Simulation summary

With PET-OMat-S+D3(BJ) (machine-learned potential), we obtain for Al<sub>5</sub>GaIn<sub>6</sub>S<sub>6</sub>Se<sub>6</sub> (space group P31m) a shear modulus (Hill average) of 17.74 GPa, a Young's modulus (Hill average) of 44.84 GPa, a highest zone-centre vibration of the computed cell of 376.8 cm⁻¹ and an energy of mixing from InGaSSe and InAlSSe in the P3m1 structure of 1.518 meV/atom.
With PBE, we obtain for Mg<sub>4</sub>O<sub>8</sub>SiSn (space group F-43m) a shear modulus (Hill average) of 75.99 GPa, a Young's modulus (Hill average) of 193.6 GPa, a highest zone-centre vibration of the computed cell of 746.7 cm⁻¹, a Poisson's ratio (Hill average) of 0.274, a longitudinal speed of sound in a polycrystal of 7.767 km/s and a transverse speed of sound in a polycrystal of 4.334 km/s.
With PET-MAD-S 1.6+D3(BJ) (machine-learned potential), we obtain for GeN<sub>8</sub>Si<sub>3</sub>Sn<sub>2</sub> (space group Pm) a shear modulus (Hill average) of 74.57 GPa and a Young's modulus (Hill average) of 192.1 GPa.
Calculations on zinc silicon nitride (ZnSiN<sub>2</sub>) (space group R3m) with PET-OMAD-S (machine-learned potential) yield a shear modulus (Hill average) of 94.60 GPa, a Young's modulus (Hill average) of 241.8 GPa, an elastic constant C11 of 332.0 GPa, an elastic constant C12 of 111.0 GPa, an elastic constant C13 of 95.10 GPa and an elastic constant C33 of 367.6 GPa.
Calculations on KTlTiF6 (space group P3m1) with PET-MAD-S 1.6 (machine-learned potential) yield a shear modulus (Hill average) of 14.81 GPa, a Young's modulus (Hill average) of 38.99 GPa, a highest zone-centre vibration of the computed cell of 584.0 cm⁻¹, an energy of mixing from K2TiF6 and Tl2TiF6 in the P-3m1 structure of 4.374 meV/atom, a Poisson's ratio (Hill average) of 0.316 and a longitudinal speed of sound in a polycrystal of 3.352 km/s.
With PBEsol, we obtain for SiGe3 (space group P-4m2) a shear modulus (Hill average) of 52.40 GPa, a Young's modulus (Hill average) of 127.6 GPa, an energy of mixing from Si and Ge in the Fd-3m structure of 14.99 meV/atom, a Poisson's ratio (Hill average) of 0.218, a longitudinal speed of sound in a polycrystal of 5.618 km/s and a transverse speed of sound in a polycrystal of 3.375 km/s.
Calculations on yttrium oxide iodide (YOI) (space group P4/nmm) with r2SCAN+D3(BJ) yield a shear modulus (Hill average) of 23.72 GPa, a Young's modulus (Hill average) of 58.28 GPa, an elastic constant C11 of 137.7 GPa, an elastic constant C12 of 27.91 GPa, an elastic constant C13 of 11.67 GPa and an elastic constant C33 of 29.92 GPa.
With GFN1-xTB (tight binding), we obtain for GeSi<sub>14</sub>Sn (space group Amm2) a shear modulus (Hill average) of 43.19 GPa, a Young's modulus (Hill average) of 110.2 GPa, a highest zone-centre vibration of the computed cell of 464.9 cm⁻¹ and an energy of mixing from GeSi7 and SnSi7 in the Pmm2 structure of -15.76 meV/atom.
With SevenNet-0 (machine-learned potential), we obtain for Ge<sub>2</sub>O<sub>8</sub>SiSn (space group C2) a shear modulus (Hill average) of 20.15 GPa, a Young's modulus (Hill average) of 42.42 GPa, a highest zone-centre vibration of the computed cell of 1003 cm⁻¹ and an energy of mixing from Ge3SiO8 and Sn3SiO8 in the C2 structure of -3.788 meV/atom.
Calculations on SnSi5Ge6 (space group P3m1) with PET-OMat-S (machine-learned potential) yield a shear modulus (Hill average) of 45.25 GPa, a Young's modulus (Hill average) of 110.4 GPa, an elastic constant C11 of 131.5 GPa, an elastic constant C12 of 34.84 GPa, an elastic constant C13 of 28.60 GPa and an elastic constant C33 of 144.7 GPa.
With PET-OMat-S (machine-learned potential), we obtain for PtNiGeSi (space group Pmn21) a shear modulus (Hill average) of 51.30 GPa, a Young's modulus (Hill average) of 137.8 GPa, a Poisson's ratio (Hill average) of 0.343, a longitudinal speed of sound in a polycrystal of 4.620 km/s, a transverse speed of sound in a polycrystal of 2.257 km/s and an elastic Debye temperature of 308.7 K.
Calculations on C<sub>7</sub>Ge<sub>3</sub>Si<sub>2</sub> (space group Cm) with PET-MAD-S 1.6 (machine-learned potential) yield a shear modulus (Hill average) of 68.42 GPa, a Young's modulus (Hill average) of 173.8 GPa, a highest zone-centre vibration of the computed cell of 1553 cm⁻¹, a Poisson's ratio (Hill average) of 0.270, a longitudinal speed of sound in a polycrystal of 7.156 km/s and a transverse speed of sound in a polycrystal of 4.016 km/s.
Calculations on Li2CuAlAs2 (space group R3m) with PET-MAD-S 1.6 (machine-learned potential) yield a shear modulus (Hill average) of 29.46 GPa, a Young's modulus (Hill average) of 71.51 GPa, an elastic constant C11 of 142.7 GPa, an elastic constant C12 of 34.64 GPa, an elastic constant C13 of 12.56 GPa and an elastic constant C33 of 41.70 GPa.
In experiments on HgS (F-43m), the C11 is 81.3 GPa (β, 300 K), the C12 is 62.2 GPa (cubic) and the C44 is 26.4 GPa (cubic). Calculations on beta-HgS (space group F-43m) with LDA yield a shear modulus (Hill average) of 15.78 GPa, a Young's modulus (Hill average) of 43.78 GPa, an elastic constant C11 of 75.87 GPa, an elastic constant C12 of 59.55 GPa, an elastic constant C44 of 24.49 GPa and a Poisson's ratio (Hill average) of 0.388.
With PET-OMat-S (machine-learned potential), we obtain for In5Al3P2Sb6 (space group Pm) a shear modulus (Hill average) of 23.69 GPa, a Young's modulus (Hill average) of 60.41 GPa, a highest zone-centre vibration of the computed cell of 371.0 cm⁻¹, a Poisson's ratio (Hill average) of 0.275, a Vickers hardness (empirical estimate) of 3.577 GPa and a longitudinal speed of sound in a polycrystal of 3.983 km/s.
Calculations on Mg2SnGeN4 (space group Pc) with PET-OMat-S (machine-learned potential) yield a shear modulus (Hill average) of 72.72 GPa, a Young's modulus (Hill average) of 183.4 GPa, a Poisson's ratio (Hill average) of 0.261, a longitudinal speed of sound in a polycrystal of 6.955 km/s, a transverse speed of sound in a polycrystal of 3.953 km/s and an elastic Debye temperature of 553.6 K.